Computed values

| formula | case | functional | remark | shortest Mg–Si interatomic distance involving the solute [Å] | shortest Mg–W interatomic distance involving the solute [Å] | shortest Mg–Ti interatomic distance involving the solute [Å] | shortest Mg–N interatomic distance involving the solute [Å] | Bader charge of the Mg solute [e] | atomic magnetic moment of the Mg solute, Hirshfeld partitioning [Bohr magnetons] |
|---|---|---|---|---|---|---|---|---|---|
| Mg substituting for Si at the coincidence interface of tetragonal WSi2(110) with Ti-terminated TiN(111) | most stable site, one solute atom per 0.71 nm², matched at 4:9 surface cells, rotated by 0.2°, TiN strained by 1.2% and 0.4% | r²SCAN | an idealized interface, with no sites tried inside the TiN | 2.58 | 2.68 | 2.77 | 3.51 | 1.56 | 0.00 |